r2SCAN predicts that PbLuLi in P6_3mc, #186 has a magnetic moment of 0.00 μB per atom.
r2SCAN gives Ag2Mg in Cmcm, #63 a magnetic moment of 0.00 μB per atom.